[HSE06 ΔSCF on r2SCAN+rVV10 geometries] amorphous InGaZnO4 bearing 6.9 OH groups per square nanometer, N atom (bonded to 2 C and Hf) of intact adsorbed Hf(NMe2)4, coverage 0.86 per nm² (remark: its lab check passed, but had no case like this; one small patch, and a learned potential made the glass; the surface is metastable, as it has a lower form): core-level N 1s binding energy (from the vacuum level of the adsorbate-free surface, calibrated to one measured line) = 402.39 eV